Crystal  Symmetry  Method  Volume-normalized absorption cross section of a small nanosphere in water (400–700 nm) [μm²/μm³]  Volume-normalized absorption cross section of a small nanosphere in water (700–1350 nm) [μm²/μm³]
Y4Bi2SbAs  P2/m  r2SCAN+rVV10  11  4.8
MgRuRhGe  F-43m  r2SCAN  16  10
Sc4PtCu2Zn  R-3m  r2SCAN  25  7.9
L21 Rh2CuSn  -  r2SCAN  19  5.7
LaCo2Al9  I41/amd  r2SCAN  12  3.9
CaCoIr  Imma  r2SCAN  16  4.9
Sr2CuAu6Si  R-3m  r2SCAN  25  6.4
Sc4SbTe4  C2/m  r2SCAN+rVV10  12  3.8
BaPdAuAl2  P4/nmm  r2SCAN  29  4.9
Ba2Pt  R-3m  r2SCAN+rVV10  30  12
LaAgC  C2/m  r2SCAN  28  8.0
Ta4BSe5  C2/m  r2SCAN  14  3.8
Sr2CaZn3Sn4  P-4m2  r2SCAN  14  5.8
Y3Ni3Ga8  C2/m  r2SCAN  14  4.3
TiRhIn  P4/mmm  r2SCAN  11  4.7
LaPt4Ge12  Im-3  r2SCAN  11  6.9